Calculated properties

compound & symmetry & system & theory & remark & total spin magnetic moment of the cell [μB] & maximum local spin moment [μB] \\
\hline
HfZrS$_{2}$Se$_{2}$ & P3m1, #156 & $\mathrm{Cl_{S}}$ (next to 3 Hf), biaxial ε$_{∥}$ = +1% on (0001), doping level 1/8 & GGA-PBE & doubtful & 0.000 & 0.000 \\
Al$_{3}$InO$_{6}$ & R3, #146 & $\mathrm{Al_{i}}^{0}$, 40 atoms per supercell & GGA-PBE & doubtful & 0.330 & 0.039 \\
HfTiO$_{4}$ & P-42$_{1}$m, #113 & $\mathrm{F_{i}}^{0}$, 24 atoms per supercell & r²SCAN & - & 1 & 0.423 \\
In$_{8}$Te$_{2}$Se$_{3}$S$_{3}$ & P3m1, #156 & $\mathrm{Pb_{In}}$ (site 6 of 8), 4.17% Pb doping & PBE+D3(BJ) & doubtful & 0.333 & 0.034 \\